According to r2SCAN+rVV10, β-AlNaO2 has a shear modulus μ of 46 GPa and a Young's modulus E of 117 GPa.

At the DFT (r2SCAN) level, Sr2WO4S (C2/c) shows a V/N of 19.4 Å³ per atom.